Simulation summary

Task: estimate the r²SCAN result for a neutral O vacancy in TaLi$_{3}$O$_{4}$ [P2/c, no. 13] (site 4g at 0.43 0.39 0.57, O-rich).
Answer: unrelaxed formation energy E$_{f}$ 6.74 eV and change in net magnetic moment 0.0 Bohr magnetons

Task: estimate the r²SCAN result for a neutral Pt vacancy in InPtSr [Pnma, no. 62] (Pt-rich).
Answer: unrelaxed formation energy E$_{f}$ 2.04 eV and change in net magnetic moment 0.0 Bohr magnetons

Task: estimate the r²SCAN result for a neutral Mg vacancy in Mg4HgS5 [R3m] (site 3a at 0 0 0.2, Mg-rich).
Answer: unrelaxed formation energy E$_{f}$ 5.67 eV

Q: What does r²SCAN give for a neutral Ti vacancy in η-Al$_{2}$NiTi$_{3}$N (Ti-rich)?
A: The unrelaxed formation energy E$_{f}$ is 4.33 eV and the change in net magnetic moment is 0.0 Bohr magnetons.